Computed values

tetragonal ordered Ge₀.₅Si₂.₅N₄ [No. 82], Bi_Si defect (site 2 of 2), 1 of 20 replaced
functional: DFT (PBEsol)
total magnetization of the cell: 1 μ_B
largest on-site spin moment: 0.128 μ_B